DFT results

At the hybrid DFT (HSE06) level, FeSc(AsO$_4$)$_2$ [#119] shows a calculated minimum direct band gap of 3.87 eV.
At the hybrid DFT (HSE06) level, TlCu2ICl2 [P21/m] shows a calculated minimum direct band gap of 3.31 eV, a calculated electronic band gap E$_g$ with SOC included of 3.13 eV and a calculated minimum direct band gap with spin-orbit coupling of 3.13 eV.
At the r2SCAN+rVV10 level, Cs2N2S [C2/c] shows a calculated minimum direct band gap of 1.51 eV.
At the hybrid DFT (HSE06) level, HgZnTe$_2$ [#122] shows a calculated minimum direct band gap of 1.05 eV, a calculated electronic band gap E$_g$ with SOC included of 0.75 eV and a calculated minimum direct band gap with spin-orbit coupling of 0.75 eV.